formula  space group  case  theory  remark  formation energy [eV/atom]  lab value
Cu2SSe  P-6m2, No. 187  -  MACE-MPA-0 (machine-learned potential)  -  -0.06  -
pyrite-type PdS2  -  -  PET-MAD-S 1.6 (machine-learned potential)  -  -0.29  PdS2 (Pbca): formation enthalpy -19.4 kcal/mol (298 K)
Fe5Mn  P-3m1, No. 164  -  GGA-PBEsol  doubtful: it includes the strain energy of another functional's geometry  0.10  -
Au2BiSbTe4  Cc  -  r²SCAN+rVV10  doubtful: it includes the strain energy of another functional's geometry  -0.07  -
Ge5HfN8  I-4, No. 82  -  GGA-PBE  doubtful: it includes the strain energy of another functional's geometry  -0.11  -
V2Cu2Al3Ge5  Cmcm  -  GGA-PBE  -  -0.06  -
Al3P2As  C222, No. 21  -  GGA-PBEsol  -  -0.52  -
Ba2TiPbO6  Amm2, No. 38  -  GGA-PBEsol  -  -2.51  -
Pb2ScBiO6  P4/mmm  -  MACE-MPA-0 (machine-learned potential)  -  -1.71  -
CdMgSSe  P3m1  -  vdW-DF  -  -1.16  -
Rb3NaLi4S4  P-43m, No. 215  -  LDA  -  -1.14  -
Gd2Au7AlP3  I-4m2  -  PBE+U  -  -0.44  -
HfSiC2  R3m, No. 160  -  r²SCAN  -  -0.15  -
SnP  P6_3/mmc, No. 194  NiAs-type input structure  PET-OMat-S (machine-learned potential)  -  0.08  -
Cu2PdSn  F-43m  -  PET-OMat-S (machine-learned potential)  -  -0.17  -
Li4Cu2Fe2O7  C2/c, No. 15  -  PBE+U  -  -1.69  -